| crystal | space group | system | functional | remark | result | expt. |
|---|---|---|---|---|---|---|
| VRh | #123 | Ag substitutional on vanadium, 1 of 16 replaced | GGA-PBEsol | - | density of states within about 0.4 eV of the Fermi level 1.077 states/eV per atom | - |
| Ta5VC3 | #156 | neutral Ta vacancy (site 1 of 5), 36 atoms/cell | PBEsol+DMFT | - | largest lasting moment of a d shell in the paramagnet 0.157 μB; largest instantaneous moment of a d shell 1.784 μB | - |
| ordered MgSe0.5Te0.5(1 1 0) | #123 | film 11.4 angstroms in thickness | HSEsol | doubtful: it includes the strain energy of another functional's geometry | surface energy 0.26 J/m2 | - |
| Ba3Ir4In4 | #121 | neutral Ir-on-In antisite, supercell size: 33 atoms, reference: pure elements | r²SCAN+SOC | doubtful: it includes the strain energy of another functional's geometry | formation energy 1.05 eV | - |
| Cd4SnS4Se | #8 | neutral S vacancy (site 3 of 4), supercell size: 30 atoms, reference: pure elements | HSE | doubtful: it includes the strain energy of another functional's geometry | formation energy 3.07 eV | - |
| Mg2Pd5Al | #55 | Pb substitutional on Mg, 1 of 8 replaced | r²SCAN+SOC | - | density of states within about 0.4 eV of the Fermi level 0.232 states/eV per atom | - |
| YFeCrSi2 | #119 | - | PBEsol+DMFT | - | largest lasting moment of a d shell in the paramagnet 1.864 μB; largest instantaneous moment of a d shell 2.619 μB | - |
| Li2ZnSiS4(1 0 0) | #82 | film 13.8 angstroms in thickness | GGA-PBEsol | - | calculated band gap 2.85 eV | bulk Li2ZnSiS4 (orthorhombic): band gap = 3.9 eV |
| GaScAlN2P | #8 | - | GGA-PBEsol | - | volume 14.9 Å³/atom | - |
| MnFe5CoNi | Immm | neutral Ni vacancy, 32-atom cell, from the pure elements | PET-OMat-S (machine-learned potential) | - | formation energy 1.65 eV | - |
| Zr5AlSn3 | #193 | Pb substitutional on Al, 1 of 4 replaced | r²SCAN+SOC | - | density of states within about 0.4 eV of the Fermi level 0.603 states/eV per atom | - |
| Pd2SnSe3 | #147 | - | r²SCAN+D3(BJ)-ATM | - | density of states within about 0.4 eV of the Fermi level 0.485 states/eV per atom | - |
| MgPd6Ag5 | #65 | - | EAM (force field) | doubtful: it relaxed to a cell whose proportions differ from the given one's by over 8%; without LO-TO splitting | highest zone-center phonon frequency 321 cm-1 | - |
| VW3Se8 | Pmm2 | neutral W vacancy (site 1 of 3), 24-atom cell | HSE06+D3(BJ) | - | density of states within about 0.4 eV of the Fermi level 0.168 states/eV per atom | - |
| CoNiCuAl3(1 1 0) | #99 | film 6.1 angstroms in thickness | GGA-PBEsol | - | net magnetic moment 0.06 μB/atom | - |
| VPtGa | #107 | - | optB86b-vdW | - | density of states within about 0.2 eV of the Fermi level 0.834 states/eV per atom; mean Fermi velocity 2.319 10⁵ m/s | - |
| Cd2SSe | Pmmn | (100) surface, 9.7 Å film | GGA-PBEsol | - | density of states within about 0.2 eV of the Fermi level 0.192 states/eV per atom | - |
| NbMoN2 | Pmma | - | HSE | - | density of states within about 0.4 eV of the Fermi level 0.358 states/eV per atom | - |
| Ta5W6Mo | Immm | (001) surface, 13.5 Å film | r²SCAN | - | surface energy 3.14 J/m2 | - |
| ordered RbCl0.8I0.2(1 0 0) | #12 | film 6.8 angstroms in thickness | LAK | - | electron affinity 1.49 eV | - |
| Sc2PbHfO6 | #146 | Mg substitutional on Sc (site 2 of 2), 1 of 8 replaced | HSE | doubtful: it includes the strain energy of another functional's geometry | substitution energy 4.36 eV | - |
| V3MoGe8 | #71 | - | r²SCAN | - | formation energy -0.09 eV/atom | - |
| Ti4Co16CuNi3 | P-43m | - | EAM (force field) | - | bulk modulus 156 GPa | - |
| Nb2AlW12 | #87 | - | GGA-PBEsol | - | transverse speed of sound in a polycrystal 2.706 km/s; elastic Debye temperature 358.9 K | - |